Calculated properties

Task: estimate the r2SCAN+rVV10+SOC result for a Pb2SnSTe2(11-20) slab (No. 156) (11.0 Å thick layer).
Answer: calculated E_g 0.6 eV

Q: What does r2SCAN+rVV10 give for a manganese substitutional on nickel (Mn_Ni) in MoNiAl10 (No. 148) (1/4 substitution)?
A: The energy of substitution is -0.3 eV.

Q: What does PBEsol give for a tin substitutional on arsenic (Sn_As) (site 4 of 6) in In3Ga2AlAs6 (No. 6) (1/24 substitution)?
A: The calculated energy separation between the highest filled and lowest empty states is 0.000 eV.

Q: What does HSEsol give for a Ta2Fe3Ga(10-10) slab (No. 194) (8.3 Å thick layer)?
A: The density of states N(E) averaged over approximately E_F ± 0.2 eV is 0.477 states/eV per atom, the spin polarization P close to the Fermi level is 11.06 % and the largest local magnetic moment (spin contribution) is 3.244 μ_B.

Task: estimate the HSE06 result for a neutral molybdenum-on-platinum antisite (Mo_Pt) in Mo6PtNi (No. 123) (32 atoms per supercell, pure elements as reference) (remark: doubtful: it includes the strain energy of another functional's geometry).
Answer: defect formation enthalpy ΔH_f 2.6 eV

Q: What does r2SCAN+rVV10 give for a nickel substitutional on aluminum (Ni_Al) in γ-TiAl (1/16 substitution)?
A: The density of states N(E) averaged over approximately E_F ± 0.4 eV is 0.842 states/eV per atom.

Q: What does r²SCAN give for ordered ScTe0.5S0.5 (No. 194)?
A: The lattice constant a is 3.852 Å and the c lattice constant is 13.10 Å.

Task: estimate the PBEsol result for Be substituting for Li in ferroelectric LiTaO3 (R3c) (1 in 8).
Answer: energy of substitution 1.5 eV